{"compound": "the reaction CHCCHC* → CHCCC* + H* on Al-terminated θ-CuAl2(001)", "method": "optB88-vdW//rev-vdW-DF2", "remark": "the same calculation in rev-vdW-DF2 missed its lab check; the surface itself rearranges", "activation energy from the adsorbed reactant [eV]": 1.18}
{"compound": "bare TiSi2(001) in the C54 phase", "system": "reaction MoO2Cl2 → MoOCl2* + O* at a full inhibitor layer of 3-hexyne (bound by hexyne → C6H9* + H*; 2.6 per nm²), 1.57 nm² supercell", "method": "r2SCAN+rVV10", "remark": "not checked against measurements; the slab has a lower form", "reaction energy to the adsorbed products, relative to the separated reactants [eV]": -2.42}
{"compound": "bare Mo(110) surface", "system": "reaction [C2H5S]* + Mo(CO)6 → [C2H5S]Mo(CO)5* + CO at a full inhibitor layer of ethanethiol (bound by EtSH → C2H5S* + ½ H2; 5.9 per nm²), A = 1.54 nm², P = 10 Pa", "method": "transition-state theory on optB88-vdW//r2SCAN+rVV10", "remark": "not checked against measurements; from a constrained structure, not a true saddle; with estimated vibrations", "Arrhenius activation energy of the reaction from the adsorbed state at 250 °C [eV]": 4.05, "common logarithm of the forward reaction rate coefficient (per second, from the adsorbed state) at 250 °C": -30.0, "log10 of the reaction probability at 250 °C": -42.0}
{"compound": "hcp Ru(10-10) with one adsorbed Ru atom per cell", "system": "termination whose next layer down is at a depth of 0.78 Å, surface supercell area 92 Å²", "method": "r2SCAN + Boltzmann transport", "remark": "this method missed its lab check", "surface diffuseness 1 − p (0 = fully specular)": 0.666, "one surface's contribution to (ρ − ρ_0)d in a thick film, averaged over all current directions [μΩ cm nm]": 4.50, "thickness-normalized surface resistivity contribution, Δρ·t per surface, thick film, [1-210] current direction [μΩ cm nm]": 5.57, "thickness-normalized surface resistivity contribution, Δρ·t per surface, thick film, [0001] current direction [μΩ cm nm]": 3.42, "diffuse scattering cross-section per defect, σ_diff [Å²]": 19.5, "defect contribution to resistivity times film thickness, relative to the clean surface and normalized to 1 defect/nm² [μΩ cm nm]": 1.32}
{"compound": "5-layer stack of MoS2 in AbA CaC BcB CbC BaB stacking", "system": "registry given bottom first, anions in caps", "method": "HSE06-D3(BJ) on r2SCAN+rVV10 geometries", "remark": "not checked against measurements", "potential step (top vacuum minus bottom vacuum) [mV]": 51.8, "P_2D (out of plane, positive upward) [pC/m]": 0.459}
{"compound": "corundum (aluminum oxide)", "system": "Br_O, spin state with total moment 1 μB for defect charge +2 and 0 μB for defect charge +1, metastable form of the defect at charge +1", "method": "DD-r2SCAN", "remark": "one charge is never the lowest (negative U)", "transition level ε(2+/1+) measured from the VBM [eV]": 2.06, "transition level ε(2+/1+) measured down from the CBM [eV]": 8.09}
{"compound": "PdCu4", "space_group": "P42/m, no. 84", "system": "relaxed using the r2SCAN functional", "method": "LAK + Boltzmann transport with a constant mean free path", "remark": "not checked against measurements", "transverse orbital magnetoresistance ratio averaged over three axes for field times mean free path of 100 T nm [%]": 7.6, "transverse orbital magnetoresistance ratio averaged over three axes for field times mean free path of 1000 T nm [%]": 120, "orbital Δρ/ρ (B ∥ I, three-axis average, Bℓ = 100 T nm) [%]": 4.2, "orbital Δρ/ρ (B ∥ I, three-axis average, Bℓ = 1000 T nm) [%]": 50}
{"compound": "gas-phase reaction GaEt3 + HF → GaEt2F + C2H6", "method": "ωB97M-V//PBE0-D3(BJ)", "remark": "not checked against measurements; the barrier from the reactants' complex may be much higher", "ΔH^‡ at 298 K for one step, referenced to isolated reactants [kJ/mol]": 9.6, "ΔG^‡ at 298 K, 1 bar for one step, referenced to isolated reactants [kJ/mol]": 52, "ΔG^‡ at 500 K, 1 bar for one step, referenced to isolated reactants [kJ/mol]": 80, "ΔG^‡ at 700 K, 1 bar for one step, referenced to isolated reactants [kJ/mol]": 109}
{"compound": "gas-phase dissociative electron attachment e⁻ + Si(vinyl)F2 → Si(vinyl)F + F⁻", "method": "PBE0-D3(BJ)//ωB97X-D3(BJ)", "remark": "not checked against measurements", "thermochemical threshold at 0 K [eV]": 1.83}
{"compound": "wurtzite GaN with 25% Be and 25% Si on the cation sublattice", "system": "no applied stress, one SQS realization with cell contents Ga24Be12Si12N48", "method": "r2SCAN+rVV10", "average Z*_Born(Ga) for directions perpendicular to c [e]": 2.61, "mean Born dynamical charge of Ga along [0001] or [001] (c axis) [e]": 2.75, "average Z*_Born(Be) for directions perpendicular to c [e]": 1.83, "mean Born dynamical charge of Be along [0001] or [001] (c axis) [e]": 1.89, "average Z*_Born(Si) for directions perpendicular to c [e]": 3.14, "mean Born dynamical charge of Si along [0001] or [001] (c axis) [e]": 3.29}
{"compound": "amorphous phase of InGaZnO4 (270 K/ps quench)", "system": "O atom (bonded to 2 Ga and 1 Zn; 3.57 Å from the defect) at an O vacancy (charge +2; the missing O was bonded to 1 In and 2 Zn; nearest metals Zn at 1.9 Å, Zn at 2.3 Å, In at 2.4 Å, Zn at 3.3 Å and In at 3.3 Å)", "method": "r2SCAN", "remark": "not checked against measurements; a learned potential made the glass; without the cell's charged background, about 0.2 eV higher per unit of positive charge; with the core hole its sign may differ", "initial-state contribution to the O 1s binding energy shift from the average over O atoms in the defect-free film [eV]": 0.40, "initial-state O 1s core-level binding energy shift relative to the same atom in the defect-free structure [eV]": -0.01}
{"compound": "amorphous gallium zinc oxide with an atomic Ga:Zn ratio of 1:1", "system": "metal with a share of the trapped electrons at an O vacancy (charge 0)", "method": "r2SCAN", "remark": "such values missed their lab check; a learned potential made the glass", "mean absolute ⁶⁷Zn quadrupolar coupling constant C_Q over 5 sites where that atom is Zn [MHz]": 18.4, "minimum magnitude of the ⁶⁷Zn quadrupolar coupling constant C_Q over 5 sites where that atom is Zn [MHz]": 15.4, "largest absolute ⁶⁷Zn NQCC (C_Q) of 5 sites with Zn in that position [MHz]": 19.9, "1σ width of the distribution of zinc-67 quadrupolar coupling (C_Q) magnitudes over 5 Zn sites [MHz]": 1.8, "mean absolute ⁷¹Ga NQCC (C_Q) across 10 sites where that atom is Ga [MHz]": 21.7, "⁷¹Ga QCC magnitude (C_Q), min. of 10 sites where the metal is Ga [MHz]": 11.6}
{"compound": "dried amorphous SiO2, with strained, exposed Si and 1.4 free OH per nm²", "system": "reaction O-H* + SiMe3(NMe2) → O-SiMe3* + HNMe2 (first ligand exchange), 1.45 nm² surface cell", "method": "ωB97M-V//r2SCAN+rVV10", "remark": "not checked against measurements; one patch of a glass that a learned potential made", "reaction energy ΔE, separated reactants → separated products [eV]": -1.06, "E(adsorbed products) − E(separated reactants), before desorption [eV]": -1.58, "desorption energy E_des (gaseous product) [eV]": 0.52}
{"compound": "wurtzite aluminum nitride", "space_group": "P63mc, no. 186", "system": "H_N, charge state 0, optimized geometry with off-center H, similar to an interstitial-vacancy complex", "method": "r2SCAN", "distance r(H–Al) to the 2 nearest Al atoms adjacent to H or to its site before relaxation [Å]": 1.63, "H–Al bond-stretching force constant k (2 closest Al among the neighbours of H and of its original site) [eV/Å²]": 6.8, "interatomic distance from H to its 3rd nearest Al among the neighbours of H and of its original site [Å]": 2.11, "H–Al stretching force constant for the 3rd nearest Al among the neighbors of H and of its initial site [eV/Å²]": -1.3, "distance r(H–N) to the 2 nearest N atoms adjacent to H or to its site before relaxation [Å]": 2.29, "H–N bond-stretching force constant k (2 closest N among the neighbours of H and of its original site) [eV/Å²]": 3.4}
{"compound": "polar orthorhombic (Pca21) Hf0.5Zr0.5O2 with Ba on 3.12% of the cation sites and compensating vacancies on 1.56% of the O sites", "system": "(001) film, ε_xx = ε_yy = -2%, single SQS cell (Zr16Hf15BaO63)", "method": "r2SCAN", "remark": "not checked against measurements", "cell parameter a [Å]": 5.183, "b [Å]": 4.953, "lattice constant c [Å]": 5.173}
{"compound": "gas-phase protolysis IrCp(CO)2 + N2H4 → Ir(NH2NH)(CO)2 + CpH", "method": "r2SCAN-D4//ωB97X-D3(BJ)", "remark": "the same calculation in ωB97M-V missed its lab check on activation energies", "enthalpy of activation at 298 K (singlet pathway, from separated reactants) [kJ/mol]": 76.0}
{"compound": "cubic indium(III) arsenide", "space_group": "F-43m, no. 216", "system": "Ag_i", "method": "DD-RSH-CAM + a hydrogenic model with r2SCAN's band mass", "remark": "a lower state may be missing; spin-orbit coupling matters here, and is left out; less sure for a partly filled d or f shell; this method missed its lab check", "transition level ε(1+/0) measured from the VBM [eV]": 0.53, "transition level ε(1+/0) measured down from the CBM [eV]": 0.00}
{"compound": "intermediate in the gas-phase ligand-exchange reaction ScCl3 + Al(CH3)3 → Sc(CH3)Cl2 + Al(CH3)2Cl", "system": "singlet state, after bond formation but before bond cleavage", "method": "ωB97X-D3(BJ)", "S − S(separated reactants) at 298 K and 1 bar [J/(mol K)]": -172.2, "sum of Hirshfeld charges on the atoms of the first reactant [e]": -0.06}
{"compound": "Ti(CH3CH(CH3)O)4(NH) adsorbed on N/Ti-terminated TiN(100)", "method": "rev-vdW-DF2", "net Bader charge of the adsorbate [e]": -1.38, "work function change upon adsorption at one adsorbate per 1.34 nm² [eV]": -0.25, "highest harmonic wavenumber of the adsorbate [cm^-1]": 3413}
{"compound": "amorphous In-Ga-Zn oxide (In:Ga:Zn = 5:1:6)", "system": "O atom (bonded to 4 In; 3.44 Å from the defect) at an O vacancy holding one H (charge -1; as H on metal; the missing O was bonded to 3 In; nearest metals In at 1.9 Å, In at 2.2 Å, In at 2.4 Å, In at 2.5 Å and Ga at 3.6 Å)", "method": "r2SCAN", "remark": "not checked against measurements; a learned potential made the glass; it may ionize in a larger cell; metals trap two of the electrons, and in HSE06 such forms are almost never as stable as charge +1; includes a lasting rearrangement of the glass; without the cell's charged background, about 0.2 eV higher per unit of positive charge; with the core hole its sign may differ", "initial-state contribution to the O 1s binding energy shift from the average over O atoms in the defect-free film [eV]": 0.43, "initial-state O 1s core-level binding energy shift relative to the same atom in the defect-free structure [eV]": -0.23}
{"compound": "[Sn(C3H2O4)(OH)2(H2O)2](aq)", "system": "octahedral, singlet, ligand bound by 2 carboxyl O; ligand, in any protonation state: malonate", "method": "ωB97M-V/SMD//B3LYP-D4 with no outer waters", "Wiberg bond index between Sn and the carboxyl O of the ligand": 0.46, "minimum tin–hydroxide Wiberg bond index": 0.64, "highest Wiberg bond index (WBI) between Sn and a hydroxide ligand": 0.66, "Sn–OH2 Wiberg bond index": 0.31}
{"compound": "unsupported (010) nanosheet comprising 6 cationic layers of m-Hf0.5Zr0.5O2 (P21/c)", "system": "Hf and Zr planes interleaved one by one, 1×2 periodic cell, both faces bare", "method": "one-shot HSE06 on r2SCAN+rVV10 orbitals and geometries", "remark": "not checked against measurements", "surface energy σ (mean of both faces) [J/m2]": 1.35, "E_rel (reference: bulk monoclinic P21/c) [meV per cation]": 374.2}
{"compound": "HfO2:Al,Sc (P21/c monoclinic), Al on 6.25% and Sc on 6.25% of cation sites, compensating vacancies on 3.12% of O sites", "system": "no applied stress, one SQS realization with cell contents Hf28Al2Sc2O62", "method": "r2SCAN+rVV10", "remark": "not checked against measurements", "average ion-clamped dielectric constant ε_∞": 4.45}
{"compound": "α-AlF3", "space_group": "R-3c", "system": "Si on Al's site", "method": "HSE06", "minimum Si–F interatomic distance in charge state +1 [Å]": 1.69, "displacement of Si from the lattice site in charge state +1 [Å]": 0.00, "minimum Si–F interatomic distance in charge state -1 [Å]": 1.93, "displacement of Si from the lattice site in charge state -1 [Å]": 0.07}
{"compound": "gaseous HfF4(NCMe)", "system": "name: (acetonitrile)tetrafluorohafnium", "method": "ωB97M-V//ωB97X-D3(BJ)", "proportion of C 2p character in the extra electron's orbital in the optimised anion structure [%]": 37, "proportion of N 2p character in the extra electron's orbital in the optimised anion structure [%]": 32, "proportion of C 2s character in the extra electron's orbital in the optimised anion structure [%]": 11, "proportion of Hf 5d character in the extra electron's orbital in the optimised anion structure [%]": 6, "proportion of H 1s character in the extra electron's orbital in the optimised anion structure [%]": 5, "fraction of the excess-electron orbital not spanned by the occupied free-atom shells at the anion equilibrium geometry [%]": 7}
{"compound": "a free-standing (011) film of 8 cation layers cut from polar orthorhombic (Pca21) HfO2", "system": "polar axis c, with 1 × (O replaced by N on the positive face and O replaced by F on the negative face) per 37 Å² cell", "method": "r2SCAN+rVV10", "remark": "not checked against measurements", "mean QTAIM charge of the cations in cation plane 7 from the surface at the positive end of the polarization [e]": 2.68, "mean QTAIM charge of the cations in cation plane 8 from the surface at the positive end of the polarization [e]": 2.61}
{"compound": "Hg2Cd", "space_group": "I4/mmm, no. 139", "method": "PBEsol + Boltzmann transport with electron-phonon scattering", "remark": "the same calculation in r2SCAN missed its lab check on Hall coefficients for a constant mean free path; the lattice has imaginary phonons at 295 K in one or more functionals; the phonons aren't converged", "ordinary R_H at 295 K (H ∥ a, low-field limit, negative if electron-like) [×10⁻¹⁰ m³/C]": 0.092, "ordinary weak-field Hall coefficient at 295 K with the field along the c axis (negative for electron-like carriers) [×10⁻¹⁰ m³/C]": 0.502, "295 K ordinary Hall coeff. (low field, avg. over directions, − for electrons, + for holes) [×10⁻¹⁰ m³/C]": 0.229, "Hall mobility μ_H limited by electron-phonon scattering (T = 295 K, from orientationally averaged quantities) [cm2/V·s]": 1.4}
{"compound": "β-Si3N4(0001) with 6.0 F and 6.0 NH per nm²", "system": "reacted AlMe3 (split into C2H6AlF (with F from the slab, with no bond to the surface) and CH3 (on Si)), coverage 0.67 per nm²", "method": "r2SCAN on r2SCAN+rVV10 geometries", "remark": "other products may be lower", "change in vacuum level on adsorption (after minus before) [eV]": -0.40}
{"compound": "Ge(110)-H surface", "system": "reaction BCl3(g) + H* → BCl2* + HCl(g) (exchange with a surface group; the two bonds swap partners) at a surface Ge atom, 1.36 nm² surface cell", "method": "ωB97M-V//r2SCAN+rVV10", "remark": "not checked against measurements", "ΔE‡ (from the adsorbed state) [eV]": 2.03, "ΔE‡ measured from the infinitely separated reactants [eV]": 1.70, "reverse barrier height with respect to the products in their adsorbed state [eV]": 1.16, "overall barrier height, largest energy difference between any state and a later, higher one, counting desorption [eV]": 2.03}
{"compound": "SiO2 on Si3N4", "system": "N atom (bonded to 3 Si at 1.71 to 1.77 Å; 1.7 Å from the defect's centre; 5.0 Å into the amorphous Si3N4 from the interface) at a Si dangling bond (backed by three N) (charge +1; 6.4 Å into the amorphous Si3N4 from the interface) in a stack", "method": "HSE06", "remark": "one small model of the interface", "q_N (IAO, ground state) [e]": -1.10}
{"compound": "surface reaction cyclo[C(CH3)CH2CH2CH2CH2](ads) → cyclo[C(CH3)CH2CH2CH2CH](ads) + H(ads) on Ir(211)", "method": "r2SCAN+rVV10//rev-vdW-DF2", "remark": "not checked against measurements", "energy of reaction with all species adsorbed separately [eV]": -1.11}
{"compound": "the reaction N2* → 2 N* on Si-terminated tetragonal MoSi2(112) precovered with 9.7 N per nm²", "system": "1.24 nm² cell", "method": "RPBE//rev-vdW-DF2", "remark": "the surface itself rearranges; the layer has a lower arrangement that the search missed; may include a further rebuilding of the surface; the reactant is unbound in this method, so this means little", "activation energy from the adsorbed reactant [eV]": 1.58}